DFT results

Within r2SCAN, orthorhombic Sc2Rh5Ga (Pbam) is found to have a mean Sc Bader volume of 9.3 Å³, a mean Rh Bader volume of 17.5 Å³ and a mean Ga Bader volume of 12.5 Å³. monoclinic Ba3Mg7Ge4 (C2/m) was studied in r2SCAN, where its mean Ba Bader volume equals 28.5 Å³, its mean Mg Bader volume equals 13.2 Å³ and its mean Ge Bader volume equals 46.9 Å³. Within r2SCAN, hexagonal Nb4GaSiC2 (P-6m2) is found to have a mean Nb Bader volume of 13.3 Å³, a mean Ga Bader volume of 19.5 Å³, a mean Si Bader volume of 18.2 Å³ and a mean C Bader volume of 11.3 Å³. monoclinic Ca3Cu2Si4 (C2/m) was studied in r2SCAN, where its mean Ca Bader volume equals 14.0 Å³, its mean Cu Bader volume equals 20.1 Å³ and its mean Si Bader volume equals 24.9 Å³.